Relaxed structures from a DFT study of P on Si's site near the interface of SiO2 on the polar faces of 4H-SiC

They can include metastable forms and reference structures, such as a clean host or a free molecule. Learned potentials proposed many of the starting structures, and made any amorphous part.

A periodic cell (C91H8O63PSi119, charge -1), relaxed in r2SCAN:
282
Lattice="11.0972 0 0 -0.4268 11.089 0 -0.8096 0.6209 25.9901" pbc="T T T"
C 4.067 4.645 0.488
C 4.932 1.639 0.635
C 3.177 7.635 0.619
C 10.846 0.109 0.749
C 7.963 1.046 0.714
C 1.886 2.391 0.743
C 0.966 5.309 0.73
C 6.223 6.878 0.704
C 8.27 8.974 0.706
C 2.315 10.568 0.749
C 10.005 3.069 0.769
C 7.025 3.897 0.782
C 9.155 6.103 0.837
C 0.186 8.295 0.802
C 5.305 9.814 0.776
Si 3.626 2.904 1.226
Si 2.769 5.862 1.179
Si 6.591 2.173 1.348
Si 5.726 5.134 1.312
P 7.842 7.338 1.339
Si 4.878 8.085 1.35
Si 1.904 8.825 1.339
Si 7.032 10.321 1.285
Si 1.456 0.671 1.375
Si 0.604 3.578 1.383
Si 8.728 4.312 1.402
Si 9.99 9.507 1.387
Si 4.033 11.048 1.358
Si 9.634 1.363 1.488
Si -0.216 6.599 1.452
C 2.754 5.838 3.125
C 6.592 2.141 3.225
C 3.621 2.896 3.158
C 5.731 5.107 3.196
C 7.876 7.31 3.164
C 4.878 8.071 3.218
C 1.911 8.799 3.225
C 7.034 10.301 3.189
C 4.034 11.035 3.23
C 1.469 0.66 3.254
C 9.598 1.385 3.322
C 0.622 3.603 3.257
C 8.742 4.344 3.261
C -0.217 6.568 3.288
C 10.003 9.519 3.258
Si 5.317 3.374 3.839
Si 2.339 4.122 3.817
Si 7.441 5.563 3.848
Si 4.447 6.337 3.803
Si 1.504 7.065 3.849
Si 6.573 8.581 3.817
Si 6.17 0.415 3.855
Si 3.186 1.17 3.851
Si 0.208 1.888 3.903
Si 8.294 2.618 3.888
Si 10.453 4.835 3.884
Si 9.603 7.797 3.878
Si 3.613 9.306 3.862
Si 0.628 10.016 3.88
Si 8.723 10.75 3.882
C 6.175 0.397 5.75
C 5.316 3.361 5.741
C 2.349 4.104 5.732
C 7.449 5.584 5.735
C 4.458 6.322 5.72
C 1.498 7.055 5.745
C 6.603 8.535 5.72
C 3.188 1.153 5.757
C 0.206 1.877 5.787
C 8.301 2.614 5.768
C 10.448 4.831 5.765
C 9.582 7.788 5.758
C 3.612 9.283 5.757
C 0.626 10.01 5.773
C 8.73 10.736 5.77
Si 1.487 0.65 6.399
Si 9.584 1.378 6.38
Si 6.59 2.121 6.376
Si 3.618 2.873 6.383
Si 0.645 3.61 6.375
Si 8.732 4.344 6.367
Si 5.734 5.093 6.354
Si 2.767 5.825 6.376
Si -0.211 6.561 6.366
Si 7.87 7.309 6.362
Si 4.891 8.046 6.361
Si 1.913 8.781 6.388
Si 10.015 9.515 6.392
Si 7.02 10.258 6.384
Si 4.041 11.007 6.387
C 5.732 5.103 8.244
C -0.21 6.573 8.247
C 7.867 7.322 8.243
C 1.482 0.66 8.295
C 9.581 1.381 8.258
C 6.585 2.116 8.264
C 3.618 2.876 8.291
C 0.648 3.616 8.259
C 8.735 4.348 8.25
C 2.764 5.831 8.28
C 4.893 8.053 8.263
C 1.912 8.786 8.284
C 10.015 9.525 8.283
C 7.019 10.266 8.283
C 4.038 11.011 8.289
Si 10.043 3.097 8.85
Si 6.997 3.848 8.836
Si 9.167 6.104 8.83
Si 7.878 0.906 8.913
Si 4.887 1.641 8.94
Si 1.913 2.391 8.926
Si 4.039 4.6 8.918
Si 1.057 5.337 8.906
Si 6.167 6.822 8.89
Si 3.195 7.555 8.915
Si 0.202 8.292 8.901
Si 8.301 9.037 8.905
Si 5.313 9.774 8.917
Si 2.336 10.513 8.916
Si -0.661 11.257 8.909
C 10.053 3.09 10.716
C 6.989 3.843 10.694
C 9.165 6.113 10.684
C 7.882 0.916 10.83
C 1.911 2.403 10.837
C 4.042 4.603 10.831
C 1.055 5.337 10.823
C 6.17 6.823 10.793
C 3.197 7.561 10.827
C 0.197 8.29 10.797
C 8.3 9.04 10.805
C 5.314 9.777 10.829
C 2.33 10.518 10.81
C -0.664 11.267 10.806
C 4.884 1.643 10.874
Si 8.736 4.348 11.111
Si 1.475 0.669 11.417
Si 5.774 5.086 11.397
Si -0.254 6.554 11.403
Si 7.885 7.294 11.396
Si 1.901 8.792 11.424
Si 10.016 9.537 11.404
Si 7.024 10.273 11.446
Si 9.592 1.418 11.456
Si 6.609 2.157 11.454
Si 3.605 2.894 11.503
Si 0.607 3.614 11.46
Si 2.769 5.837 11.458
Si 4.905 8.052 11.468
Si 4.026 10.99 11.482
C 8.741 4.329 12.838
C 1.48 0.667 13.279
C 5.819 5.07 13.283
C -0.282 6.525 13.31
C 7.904 7.262 13.299
C 1.881 8.787 13.305
C 10.02 9.549 13.279
C 7.023 10.27 13.341
C 9.587 1.444 13.442
C 6.623 2.167 13.394
C 0.568 3.617 13.421
C 2.785 5.849 13.37
C 4.922 8.045 13.418
C 4.023 10.97 13.41
C 3.586 2.91 13.474
Si 7.639 5.429 13.813
Si 8.358 2.869 13.896
Si 10.199 4.785 13.863
Si 4.556 6.289 13.931
Si 1.423 7.063 13.906
Si 9.6 7.806 13.86
Si 0.621 10.035 13.898
Si 8.732 10.77 13.939
Si 6.171 0.419 13.971
Si 3.167 1.137 13.971
Si 0.228 1.865 14.001
Si 5.351 3.402 13.971
Si 6.664 8.518 13.974
Si 3.56 9.207 14.039
Si 2.25 4.185 14.05
C 8.723 4.396 15.164
H 1.265 7.135 15.354
O 9.541 7.939 15.496
O 0.676 10.203 15.55
O 6.053 0.428 15.592
O 2.964 1.02 15.607
O 5.509 3.61 15.61
O 4.787 6.152 15.567
O 6.99 8.558 15.613
O 8.737 10.515 15.577
O 0.431 1.651 15.669
O 2.003 4.467 15.675
O 3.33 8.935 15.664
Si 8.489 9.003 16.141
Si 1.536 0.538 16.231
H 8.705 4.437 16.25
Si 5.186 4.902 16.53
H 10.39 1.726 17.094
Si 2.402 5.121 17.108
O 2.444 6.739 17.114
Si 3.082 8.235 17.119
Si 6.215 0.742 17.151
O 7.438 1.782 17.325
O 3.884 4.56 17.43
O 6.278 5.27 17.662
O 8.757 8.956 17.712
O 4.878 1.444 17.761
O 4.545 8.166 17.794
O 1.232 11.499 17.835
O 6.079 10.4 17.875
O 10.007 1.518 17.959
O 2.097 9.096 18.078
O 1.5 4.571 18.336
Si 8.599 2.146 18.39
O 8.723 3.767 18.527
Si 5.579 9.058 18.641
O 8.952 6.476 18.706
Si 8.395 7.983 18.945
Si 1.483 10.319 18.946
O 6.782 8.06 19.055
Si 4.555 2.206 19.16
O 2.994 2.598 19.3
Si 5.883 5.029 19.256
O 5.493 3.472 19.423
Si 8.703 5.071 19.491
O 0.065 10.015 19.649
Si 1.879 3.7 19.665
H 4.833 5.923 19.73
O 8.149 1.446 19.781
O 4.849 9.543 19.984
O 7.227 5.226 20.141
O 0.524 2.992 20.205
O 2.507 10.66 20.179
O 4.968 1.154 20.307
O 9.054 8.581 20.28
O 9.8 4.865 20.652
Si 4.061 10.753 20.684
Si -1.003 9.691 20.82
O 2.423 4.658 20.885
Si 8.661 1.161 21.283
Si -0.519 3.598 21.305
O 9.249 10.983 21.307
O 9.516 2.471 21.727
O 1.022 6.69 21.765
O -0.223 9.035 22.077
O 7.346 0.921 22.215
Si 1.643 5.249 22.189
O 4.532 10.645 22.23
O 0.407 4.21 22.506
Si 0.189 7.648 22.775
Si 5.619 11.518 23.081
O 9.939 6.842 23.23
O 2.537 5.515 23.508
O 5.202 1.561 23.822
O 1.162 7.923 24.04
O 8.83 4.486 24.087
O 4.13 3.707 24.203
O 6.688 8.248 24.234
O 9.749 2.042 24.314
O 5.085 6.002 24.298
O 3.954 8.204 24.291
O 2.386 10.13 24.315
O 8.705 10.38 24.335
O 6.166 10.654 24.321
O -0.004 11.249 24.316
O 2.613 1.598 24.354
Si 9.569 5.902 24.491
Si 3.686 5.176 24.611
Si 4.069 2.214 24.75
Si 5.341 7.518 24.804
Si 2.447 8.581 24.776
Si 7.322 9.659 24.822
Si 1.496 11.331 24.901
Si 9.634 11.638 24.888
Si 8.784 3.143 25.04
O 7.421 2.179 25.3
O -0.108 5.703 25.284
O 8.511 6.775 25.387
H 0.994 3.024 25.639
H 6.253 4.503 25.678
H -0.647 8.868 25.697
H 4.457 10.451 25.674

A periodic cell (C91H8O63PSi119, charge +3), relaxed in r2SCAN:
282
Lattice="11.0972 0 0 -0.4268 11.089 0 -0.8096 0.6209 25.9901" pbc="T T T"
C 4.065 4.641 0.494
C 4.929 1.629 0.633
C 3.184 7.615 0.614
C 10.842 0.104 0.748
C 7.967 1.025 0.71
C 1.883 2.38 0.741
C 0.952 5.299 0.709
C 6.22 6.869 0.7
C 8.269 8.959 0.701
C 2.317 10.555 0.739
C 10.006 3.055 0.771
C 7.033 3.876 0.761
C 9.155 6.092 0.811
C 0.193 8.284 0.784
C 5.301 9.81 0.765
Si 3.626 2.894 1.218
Si 2.749 5.85 1.154
Si 6.59 2.158 1.329
Si 5.74 5.108 1.282
P 7.851 7.321 1.334
Si 4.875 8.091 1.32
Si 1.908 8.817 1.325
Si 7.021 10.316 1.251
Si 4.027 11.042 1.343
Si 1.459 0.656 1.36
Si 0.601 3.573 1.366
Si 8.726 4.3 1.384
Si -0.217 6.595 1.429
Si 10.002 9.492 1.365
Si 9.632 1.362 1.479
C 2.75 5.835 3.113
C 1.47 0.662 3.245
C 6.597 2.142 3.219
C 3.62 2.891 3.15
C 0.62 3.602 3.248
C 5.729 5.102 3.179
C 7.878 7.309 3.153
C 4.88 8.063 3.2
C 1.908 8.798 3.218
C 10.004 9.515 3.243
C 7.037 10.305 3.17
C 4.035 11.029 3.227
C 9.603 1.381 3.316
C 8.738 4.346 3.251
C -0.216 6.564 3.276
Si 6.168 0.424 3.846
Si 3.184 1.173 3.843
Si 5.307 3.375 3.829
Si 2.34 4.119 3.809
Si 7.434 5.57 3.831
Si 4.445 6.333 3.809
Si 1.504 7.068 3.841
Si 6.58 8.577 3.812
Si 0.211 1.889 3.908
Si 8.298 2.621 3.879
Si 10.449 4.834 3.88
Si 9.6 7.803 3.866
Si 3.605 9.304 3.852
Si 0.626 10.024 3.867
Si 8.728 10.748 3.883
C 6.174 0.407 5.741
C 3.187 1.164 5.749
C 5.317 3.372 5.731
C 2.346 4.117 5.726
C 7.446 5.595 5.721
C 4.456 6.335 5.714
C 1.497 7.066 5.737
C 9.582 7.798 5.746
C 6.599 8.553 5.71
C 3.612 9.295 5.748
C 0.204 1.889 5.786
C 8.299 2.624 5.76
C 10.447 4.841 5.759
C 0.625 10.021 5.763
C 8.728 10.748 5.766
Si 5.732 5.102 6.348
Si 1.487 0.66 6.396
Si 9.584 1.389 6.38
Si 6.589 2.127 6.37
Si 3.617 2.882 6.379
Si 0.644 3.619 6.375
Si 8.733 4.353 6.36
Si 2.766 5.834 6.375
Si -0.211 6.569 6.36
Si 7.869 7.319 6.352
Si 4.889 8.056 6.358
Si 1.913 8.789 6.382
Si 10.016 9.525 6.387
Si 7.022 10.269 6.383
Si 4.042 11.017 6.382
C 8.732 4.354 8.241
C 5.73 5.107 8.234
C -0.21 6.578 8.239
C 7.865 7.328 8.228
C 1.482 0.665 8.288
C 9.579 1.386 8.256
C 6.583 2.12 8.255
C 3.616 2.88 8.281
C 0.647 3.623 8.258
C 2.763 5.837 8.274
C 4.891 8.059 8.255
C 1.911 8.792 8.274
C 10.014 9.529 8.274
C 7.017 10.272 8.277
C 4.038 11.015 8.281
Si 6.996 3.848 8.837
Si 9.169 6.108 8.826
Si 7.879 0.907 8.918
Si 4.888 1.642 8.943
Si 1.917 2.392 8.929
Si 10.043 3.1 8.856
Si 4.04 4.6 8.919
Si 1.06 5.34 8.914
Si 6.17 6.823 8.887
Si 3.196 7.559 8.917
Si 0.206 8.293 8.902
Si 8.303 9.038 8.904
Si 5.315 9.775 8.922
Si 2.339 10.514 8.918
Si -0.656 11.258 8.911
C 10.055 3.088 10.722
C 6.984 3.844 10.688
C 9.164 6.118 10.674
C 7.88 0.917 10.828
C 1.91 2.407 10.833
C 4.04 4.606 10.825
C 1.054 5.34 10.823
C 6.168 6.826 10.783
C 3.196 7.564 10.823
C 0.195 8.291 10.792
C 8.297 9.041 10.797
C 5.312 9.78 10.825
C 2.33 10.52 10.805
C -0.666 11.272 10.801
C 4.881 1.646 10.87
Si 8.719 4.364 11.114
Si 1.47 0.677 11.427
Si 5.767 5.095 11.404
Si -0.261 6.562 11.415
Si 7.877 7.302 11.403
Si 1.894 8.8 11.437
Si 10.01 9.543 11.414
Si 9.583 1.424 11.478
Si 6.604 2.163 11.47
Si 3.6 2.903 11.521
Si 0.603 3.624 11.48
Si 2.763 5.845 11.474
Si 4.899 8.061 11.482
Si 7.017 10.279 11.458
Si 4.02 10.997 11.498
C 8.758 4.317 12.837
C 1.483 0.67 13.276
C 5.828 5.069 13.276
C -0.28 6.525 13.311
C 7.909 7.258 13.292
C 1.882 8.788 13.305
C 10.022 9.55 13.277
C 7.026 10.27 13.339
C 9.591 1.441 13.444
C 6.626 2.168 13.395
C 0.574 3.618 13.42
C 2.791 5.852 13.372
C 4.927 8.046 13.414
C 4.024 10.97 13.41
C 3.59 2.915 13.474
Si 7.638 5.434 13.826
Si 8.355 2.874 13.914
Si 10.198 4.791 13.882
Si 1.422 7.071 13.928
Si 9.597 7.812 13.878
Si 0.619 10.044 13.916
Si 6.168 0.423 13.998
Si 3.166 1.144 13.991
Si 0.23 1.87 14.027
Si 5.351 3.409 13.994
Si 4.558 6.294 13.953
Si 6.664 8.523 13.993
Si 8.73 10.771 13.963
Si 2.247 4.195 14.078
Si 3.556 9.21 14.066
C 8.714 4.409 15.167
H 1.256 7.143 15.372
O 9.539 7.943 15.5
O 6.05 0.43 15.601
O 2.962 1.019 15.612
O 5.525 3.625 15.613
O 4.809 6.154 15.568
O 6.996 8.555 15.613
O 0.672 10.215 15.552
O 8.737 10.512 15.584
O 0.443 1.661 15.672
O 1.978 4.483 15.678
O 3.325 8.925 15.666
Si 8.49 9.004 16.172
Si 1.538 0.543 16.261
H 8.689 4.453 16.253
Si 5.19 4.907 16.558
Si 2.391 5.124 17.131
O 2.442 6.74 17.102
Si 3.081 8.235 17.146
Si 6.227 0.735 17.176
H 10.428 1.794 17.169
O 7.455 1.774 17.313
O 3.872 4.551 17.414
O 6.277 5.279 17.678
O 8.763 8.955 17.73
O 4.889 1.435 17.776
O 4.549 8.167 17.796
O 6.095 10.384 17.867
O 1.231 11.505 17.852
O 10.01 1.509 17.99
O 2.089 9.105 18.076
O 1.493 4.564 18.347
Si 8.598 2.149 18.401
O 8.725 3.772 18.511
O 8.959 6.475 18.703
Si 5.587 9.053 18.653
Si 8.397 7.974 18.966
Si 1.479 10.319 18.966
O 6.784 8.05 19.061
Si 4.562 2.204 19.175
O 3 2.595 19.297
Si 5.893 5.03 19.283
O 5.501 3.472 19.422
Si 8.713 5.07 19.489
Si 1.882 3.686 19.675
O 0.058 10.014 19.655
O 8.13 1.454 19.788
H 4.837 5.921 19.752
O 4.857 9.549 19.99
O 0.533 2.974 20.221
O 7.243 5.223 20.154
O 2.504 10.655 20.193
O 4.968 1.156 20.329
O 9.052 8.576 20.301
O 9.815 4.86 20.644
Si 4.058 10.752 20.687
Si 10.087 9.697 20.824
O 2.426 4.65 20.892
Si 8.659 1.166 21.281
Si -0.518 3.591 21.303
O 9.244 10.988 21.318
O 9.509 2.475 21.742
O 1.031 6.7 21.763
O -0.227 9.05 22.093
O 7.356 0.917 22.237
Si 1.634 5.249 22.176
O 4.522 10.639 22.243
O 0.397 4.22 22.516
Si 0.183 7.653 22.754
Si 5.622 11.507 23.067
O 9.937 6.836 23.219
O 2.525 5.524 23.512
O 5.225 1.55 23.848
O 8.798 4.482 24.106
O 1.137 7.914 24.055
O 4.116 3.699 24.22
O 6.703 8.223 24.244
O 9.769 2.042 24.317
O 5.093 5.978 24.322
O 3.955 8.182 24.286
O 2.401 10.113 24.327
O 6.157 10.638 24.328
O -0.003 11.229 24.322
O 2.612 1.588 24.357
O 8.711 10.365 24.352
Si 9.567 5.893 24.46
Si 3.676 5.173 24.585
Si 4.071 2.199 24.73
Si 2.444 8.556 24.745
Si 5.344 7.505 24.779
Si 7.319 9.648 24.797
Si 1.501 11.315 24.876
Si 9.635 11.631 24.866
Si 8.789 3.128 25.024
O 7.444 2.132 25.316
O -0.119 5.675 25.281
O 8.526 6.78 25.38
H 0.995 3.012 25.634
H 6.255 4.486 25.656
H -0.634 8.857 25.679
H 4.456 10.441 25.662

A periodic cell (C91H8O63PSi119, charge +4, net moment 1 μB), relaxed in r2SCAN:
282
Lattice="11.0972 0 0 -0.4268 11.089 0 -0.8096 0.6209 25.9901" pbc="T T T"
C 4.065 4.641 0.502
C 4.931 1.628 0.643
C 3.184 7.614 0.622
C 7.97 1.024 0.715
C 0.953 5.296 0.714
C 6.221 6.867 0.711
C 8.268 8.959 0.709
C 2.318 10.554 0.748
C 10.841 0.101 0.757
C 1.885 2.381 0.75
C 10.006 3.053 0.781
C 7.034 3.875 0.772
C 9.158 6.09 0.818
C 0.194 8.281 0.794
C 5.302 9.809 0.773
Si 3.626 2.897 1.229
Si 2.751 5.852 1.167
Si 6.587 2.161 1.342
Si 5.739 5.109 1.294
P 7.849 7.322 1.346
Si 4.874 8.09 1.331
Si 1.908 8.817 1.336
Si 7.019 10.316 1.264
Si 1.458 0.655 1.37
Si 0.598 3.571 1.38
Si 8.726 4.3 1.398
Si -0.219 6.596 1.445
Si 9.998 9.492 1.376
Si 4.027 11.042 1.353
Si 9.633 1.363 1.493
C 2.751 5.833 3.127
C 6.601 2.139 3.232
C 3.622 2.89 3.161
C 5.731 5.1 3.192
C 7.88 7.306 3.166
C 4.882 8.06 3.213
C 1.909 8.795 3.228
C 7.039 10.303 3.184
C 4.038 11.026 3.236
C 1.47 0.661 3.253
C 9.604 1.38 3.329
C 0.62 3.6 3.26
C 8.739 4.344 3.266
C -0.216 6.56 3.289
C 10.004 9.512 3.254
Si 5.308 3.376 3.843
Si 2.339 4.117 3.825
Si 7.434 5.569 3.85
Si 4.447 6.33 3.826
Si 6.581 8.575 3.828
Si 6.168 0.425 3.863
Si 3.185 1.172 3.852
Si 0.211 1.889 3.922
Si 8.299 2.621 3.899
Si 10.448 4.833 3.9
Si 1.503 7.067 3.857
Si 9.599 7.802 3.881
Si 3.605 9.303 3.864
Si 0.626 10.022 3.877
Si 8.729 10.748 3.899
C 5.319 3.371 5.745
C 2.341 4.113 5.74
C 7.449 5.592 5.743
C 4.459 6.329 5.731
C 6.603 8.549 5.727
C 6.176 0.411 5.758
C 3.188 1.162 5.754
C 0.204 1.888 5.798
C 8.301 2.625 5.782
C 10.445 4.838 5.78
C 1.492 7.063 5.753
C 9.582 7.795 5.761
C 3.613 9.293 5.757
C 0.626 10.019 5.769
C 8.73 10.751 5.781
Si 1.49 0.656 6.401
Si 9.588 1.391 6.402
Si 6.592 2.132 6.394
Si 3.617 2.878 6.385
Si 0.641 3.613 6.398
Si 8.734 4.35 6.387
Si 5.737 5.095 6.37
Si 2.765 5.831 6.384
Si -0.217 6.565 6.384
Si 7.875 7.313 6.374
Si 4.89 8.055 6.366
Si 1.913 8.787 6.391
Si 10.018 9.523 6.394
Si 7.023 10.269 6.393
Si 4.042 11.016 6.391
C 1.486 0.66 8.288
C 9.584 1.394 8.285
C 6.589 2.13 8.288
C 3.617 2.874 8.282
C 0.637 3.616 8.288
C 8.734 4.351 8.275
C 5.739 5.095 8.268
C 2.76 5.834 8.28
C -0.222 6.57 8.271
C 7.875 7.317 8.261
C 4.89 8.059 8.26
C 1.909 8.788 8.28
C 10.018 9.526 8.278
C 7.018 10.272 8.283
C 4.04 11.015 8.287
Si 7.879 0.907 8.922
Si 4.886 1.643 8.945
Si 1.919 2.384 8.923
Si 10.028 3.112 8.898
Si 7.021 3.854 8.884
Si 4.029 4.595 8.908
Si 1.058 5.339 8.918
Si 9.164 6.083 8.874
Si 6.163 6.829 8.882
Si 3.192 7.559 8.916
Si 0.203 8.292 8.906
Si 8.305 9.046 8.894
Si 5.312 9.778 8.92
Si 2.339 10.512 8.917
Si -0.651 11.254 8.905
C 7.883 0.913 10.831
C 1.923 2.389 10.824
C 10.035 3.105 10.809
C 7.024 3.853 10.783
C 4.019 4.595 10.815
C 1.055 5.335 10.828
C 9.156 6.078 10.77
C 6.16 6.833 10.779
C 3.193 7.562 10.823
C 0.197 8.283 10.8
C 8.305 9.057 10.79
C 5.311 9.781 10.825
C 2.334 10.513 10.804
C -0.651 11.257 10.793
C 4.886 1.645 10.879
Si 8.749 4.336 11.308
Si 5.728 5.095 11.337
Si 7.874 7.336 11.34
Si 1.486 0.659 11.415
Si 9.602 1.379 11.444
Si 0.646 3.603 11.445
Si -0.236 6.56 11.414
Si 1.902 8.795 11.43
Si 10.026 9.533 11.403
Si 7.013 10.277 11.446
Si 6.605 2.137 11.462
Si 3.606 2.888 11.513
Si 2.761 5.847 11.462
Si 4.89 8.068 11.469
Si 4.021 10.989 11.491
C 8.661 4.404 13.217
C 5.712 5.1 13.231
C 1.488 0.664 13.267
C -0.268 6.536 13.333
C 7.874 7.359 13.263
C 1.878 8.798 13.301
C 10.024 9.532 13.272
C 7.013 10.291 13.332
C 9.622 1.385 13.39
C 6.612 2.15 13.405
C 0.628 3.584 13.362
C 2.764 5.864 13.369
C 4.902 8.069 13.408
C 4.014 10.974 13.409
C 3.605 2.916 13.488
Si 7.387 5.66 13.481
Si 8.35 2.621 13.892
Si 10.44 4.796 13.858
Si 4.492 6.339 13.945
Si 1.441 7.096 13.938
Si 9.6 7.816 13.879
Si 0.624 10.041 13.909
Si 8.735 10.728 13.939
Si 6.144 0.4 13.999
Si 3.167 1.135 13.99
Si 0.253 1.845 14.005
Si 5.358 3.408 13.991
Si 6.614 8.582 13.99
Si 2.279 4.191 14.066
Si 3.542 9.223 14.063
C 9.059 4.056 14.871
H 1.26 7.165 15.38
O 4.796 6.169 15.544
O 9.486 7.909 15.495
O 0.662 10.213 15.545
O 6.046 0.42 15.6
O 2.957 1.016 15.611
O 5.638 3.689 15.582
H 8.467 4.622 15.599
O 6.968 8.568 15.602
O 8.737 10.5 15.564
O 0.441 1.662 15.651
O 1.928 4.497 15.652
O 3.319 8.923 15.662
Si 8.464 9.004 16.171
Si 1.531 0.539 16.256
Si 5.19 4.934 16.543
Si 2.382 5.117 17.113
O 2.458 6.731 17.096
Si 3.081 8.237 17.147
Si 6.232 0.729 17.176
H 10.455 1.836 17.188
O 7.469 1.764 17.286
O 3.861 4.507 17.337
O 6.258 5.327 17.667
O 8.748 8.961 17.723
O 4.897 1.44 17.762
O 4.55 8.172 17.792
O 1.221 11.504 17.846
O 6.102 10.381 17.868
O 10.016 1.523 17.988
O 2.084 9.104 18.073
O 1.499 4.558 18.336
Si 8.6 2.165 18.383
O 8.715 3.793 18.443
O 8.961 6.484 18.677
Si 5.586 9.054 18.659
Si 8.395 7.977 18.965
Si 1.476 10.321 18.965
O 6.782 8.048 19.062
Si 4.57 2.21 19.162
O 3.01 2.604 19.288
Si 5.897 5.043 19.277
O 5.51 3.483 19.382
Si 8.721 5.071 19.451
Si 1.888 3.687 19.673
O 0.058 10.013 19.655
O 8.128 1.492 19.778
H 4.833 5.92 19.756
O 4.854 9.555 19.99
O 7.256 5.224 20.13
O 0.544 2.966 20.218
O 2.506 10.668 20.182
O 4.979 1.164 20.315
O 9.055 8.574 20.296
O 9.823 4.846 20.601
Si 4.058 10.764 20.683
Si 10.083 9.702 20.822
O 2.424 4.661 20.885
Si 8.655 1.179 21.27
Si -0.513 3.59 21.29
O 9.231 10.993 21.298
O 9.514 2.478 21.742
O 1.032 6.712 21.765
O -0.239 9.058 22.098
O 7.353 0.928 22.229
Si 1.632 5.258 22.171
O 4.516 10.656 22.24
O 0.39 4.232 22.504
Si 0.181 7.661 22.756
Si 5.623 11.514 23.065
O 9.939 6.837 23.224
O 2.522 5.524 23.512
O 5.232 1.553 23.86
O 8.8 4.482 24.118
O 1.134 7.921 24.06
O 4.114 3.699 24.229
O 9.764 2.037 24.324
O 5.093 5.977 24.332
O 3.955 8.18 24.295
O 6.705 8.218 24.256
O 2.407 10.115 24.338
O 6.16 10.636 24.32
O -0.001 11.229 24.331
O 2.614 1.589 24.367
O 8.714 10.359 24.362
Si 9.567 5.896 24.463
Si 3.673 5.175 24.586
Si 4.073 2.2 24.735
Si 2.444 8.557 24.749
Si 5.344 7.503 24.786
Si 7.318 9.648 24.8
Si 1.503 11.316 24.882
Si 9.636 11.626 24.872
Si 8.79 3.127 25.032
O 7.444 2.127 25.33
O -0.119 5.687 25.293
O 8.53 6.781 25.392
H 0.996 3.013 25.644
H 6.256 4.484 25.667
H -0.635 8.852 25.689
H 4.461 10.438 25.67
